Computed values

crystal & space group & functional & spin splitting ΔEVB [meV] & k-linear spin-splitting coefficient of the valence band [eV Å] & spin-splitting energy ΔE (CB) [meV] & conduction band spin splitting parameter αc [eV Å] \\
\hline
PbTiO3 & R-3c, rhombohedral & r2SCAN + spin-orbit coupling & 0.00 & 0.00 & 0.00 & 0.00 \\